crystal & system & functional & core-level binding energy shift [eV] & BE shift due to core-hole screening [eV] \\
\hline
Cr3Si-type PtTi3 & Ti 2p core level, reference: titanium, in space group 194 & r2SCAN & -0.12 & 0.17 \\